Calculated properties

crystal	space group	case	method	remark	result
reaction Ru(C2H5)Cp(CO)2* → RuCp(CO)2* + C2H5* on Ru(0001) precovered with 3.1 C2H5 per nm²	-	surface cell area 1.59 nm²	RPBE//rev-vdW-DF2	the barrier may be too high, as the path starts above the reactants' lowest state	E<sub>TS</sub> − E(gas-phase reactant) 1.10 eV; change in transition-state energy from the clean surface, with both energies relative to the gas 0.79 eV
PF* + * → F* + P* on Ni/Si-terminated NiSi(111), with * a surface site	-	-	rev-vdW-DF2	this method missed its lab check	activation energy from the adsorbed reactant 0.42 eV
amorphous InGaZnO4	-	O atom (bonded to 1 In and 3 Ga; 2.49 Å from the defect) at interstitial H (charge +1; as a hydroxyl; nearest metals Ga at 2.5 Å, Zn at 2.5 Å, Zn at 2.7 Å, Ga at 2.7 Å and Ga at 2.8 Å)	LAK on r2SCAN geometries	such values missed their lab check; a learned potential made the glass; includes a lasting rearrangement of the glass	C_Q (e²qQ/h) of ¹⁷O -2.90 MHz
a-In–Ga–Zn–O with cation ratio In:Ga:Zn = 10:1:1	-	In atom (bonded to 6 O at 2.02 to 2.49 Å), sample 1, generated by quenching, no defect introduced	r2SCAN with semicore states	such values missed their lab check, which had only other elements; a learned potential made the glass	¹¹⁵In NQCC (C_Q) -358 MHz
amorphous HfO<sub>2</sub> film surface with an areal OH density of 6.7/nm²	-	tetrakis(dimethylamido)hafnium adsorbed on a full inhibitor layer of hexanethiol (bound by HexSH + OH* → C6H13S* + H2O; 4.2 per nm²), less one molecule per cell,, at a gas pressure of 10 Pa, in a 1.19 nm² simulation cell	transition-state theory on r2SCAN+rVV10	not checked against measurements; one patch of a glass that a learned potential made; the reference layer relaxed to a lower form; with estimated vibrations	log10 of the fractional coverage of physisorbed or chemisorbed intact molecules in equilibrium with the gas at 250 °C, not counting reactions -8.6
the gas-phase dissociative ionization e⁻ + AlFI → AlF + I⁺ + 2 e⁻	-	-	r2SCAN-D4//ωB97X-D3(BJ)	not checked against measurements	thermochemical threshold at 0 K 12.19 eV
a Ge dangling bond (backed by three Ge) near the interface of GeO2 on Ge(001)	-	0.9 Å into the Ge from interface 1, total charge +1, reaction: Ge-H + H in a bond of the channel → bare Ge + H2	HISS	one path at one site in one model; an end point may not be fully relaxed; the path dips below its end; the reactants have a lower arrangement; not checked against measurements	energy difference between final and initial states, E<sub>f</sub> − E<sub>i</sub> 0.27 eV
ZnO	-	zirconium dopant on a zinc site, net charge +2 e	r2SCAN	-	O Bader charge (mean of 4 atoms, 2.0 Å from defect centre) -1.29 e; O Bader charge (one atom, 3.0 Å from the defect center) -1.30 e; Zn Bader charge (mean of 6 atoms, 3.3 Å from defect centre) 1.27 e; Zn Bader charge (mean of 4 atoms, 3.4 Å from defect centre) 1.28 e
AlCl3 adsorbed on Al-terminated RuAl(100) precovered with 3.1 (Cp) per nm²	-	surface cell area 1.61 nm²	rev-vdW-DF2	this method missed its lab check on clean surfaces; an adsorbed state may be short-lived	adsorption energy (negative values indicate binding) -1.23 eV
amorphous Al<sub>2</sub>O<sub>3</sub> film surface with an areal OH density of 7.2/nm²	-	reaction O-H* + MoCp2H2 → O-MoH2(C5H5)* + CpH (MoCp2H2 = bis(cyclopentadienyl)dihydridomolybdenum) at a full inhibitor layer of bis(dimethylamino)dimethylsilane (bound by SiMe2(NMe2)2 + H* → SiC4H12N* + C2H7N; 1.8 per nm²), less one molecule per cell,, 1.11 nm² supercell	ωB97M-V//r2SCAN+rVV10	not checked against measurements; one patch of a glass that a learned potential made; the slab has a lower form	E<sub>TS</sub> relative to the separated reactants 1.30 eV; activation barrier relative to the adsorbed state 2.54 eV; change in transition-state energy due to the inhibitor (inhibited − uninhibited, most favorable site on each) 0.37 eV; reaction energy before product desorption, relative to the separated reactants 0.54 eV; net reaction energy with reactants and products at infinite separation 0.86 eV
GaAs	#216	ordered S-for-As substitution (1 per 8 As sites), electrically neutral F-43m cell of Ga<sub>8</sub>As<sub>7</sub>S, tensile test along [111], fully relaxed apart from the imposed strain	r2SCAN	-	length of the most stretched Ga–S bond at 11.2% tensile strain 3.025 Å; length of the most stretched Ga–S bond at 11.9% tensile strain 3.078 Å; length of the most stretched Ga–S bond at 12.5% tensile strain 3.248 Å; length of the most stretched Ga–S bond at 15% tensile strain 3.750 Å
amorphous Ga2O3	-	O atom (bonded to 3 Ga; 3.72 Å from the defect) at interstitial H (charge -1; as H on metal; nearest metals Ga at 1.6 Å, Ga at 2.8 Å, Ga at 2.9 Å, Ga at 3.0 Å and Ga at 3.2 Å)	r2SCAN	not checked against measurements; a learned potential made the glass; usually not the lowest form at this charge; without the cell's charged background, about 0.2 eV higher per unit of positive charge; with the core hole its sign may differ	initial-state contribution to the O 1s binding energy shift from the average over O atoms in the defect-free film 0.55 eV; initial-state oxygen 1s core-electron binding energy minus that of the same atom without the defect 0.01 eV